{"compound": "amorphous In-Ga-Zn oxide (In:Ga:Zn = 3:1:1)", "system": "O atom (bonded to 4 In; 3.88 Å from the defect) at an O vacancy (charge +2; the missing O was bonded to 1 In, 1 Ga and 1 Zn; nearest metals In at 2.1 Å, Ga at 2.1 Å, Zn at 2.4 Å, In at 3.2 Å and Ga at 3.3 Å)", "method": "DFT (r2SCAN)", "remark": "such values missed their lab check; a learned potential made the glass; the sign means little, as η is near 1", "oxygen-17 quadrupolar coupling C_Q [MHz]": -3.42, "EFG asymmetry parameter η": 0.99}
{"compound": "a-In–Ga–Zn–O with cation ratio In:Ga:Zn = 3:2:1", "system": "O atom (bonded to 1 In and 2 Ga; 2.44 Å from the defect) at an O vacancy (charge +2; the missing O was bonded to 1 In, 2 Ga and 1 Zn; nearest metals In at 2.3 Å, Zn at 2.4 Å, Ga at 2.6 Å, Ga at 2.7 Å and Ga at 3.1 Å)", "method": "LAK on r²SCAN geometries", "remark": "such values missed their lab check; a learned potential made the glass", "oxygen-17 quadrupolar coupling C_Q [MHz]": 4.52}